DFT results

Formula & Symmetry & Case & Method & Remark & Result \\
\hline
ZrAl3 & I4/mmm & D023 structure, in tension along [001], other stresses relaxed & PBEsol & - & σ_true (tension, ε = 1%) 1.96 GPa; σ_true (tension, ε = 2.5%) 4.69 GPa; σ_true (tension, ε = 5%) 8.93 GPa; σ_true (tension, ε = 7.5%) 12.8 GPa; σ_true (tension, ε = 10%) 16.0 GPa; σ_true (tension, ε = 12.5%) 18.5 GPa \\
Al3Sc & Pm-3m, cubic & L1_2, strain applied along the (110) plane normal, no lateral relaxation & PBEsol & past the first instability in r2SCAN & σ_true (tension, ε = 24%) 14.4 GPa; σ_true (tension, ε = 27%) 14.8 GPa; σ_true (tension, ε = 30%) 15.2 GPa; σ_true (tension, ε = 33%) 15.5 GPa; σ_true (tension, ε = 36%) 15.5 GPa; σ_true (tension, ε = 39%) 15.4 GPa \\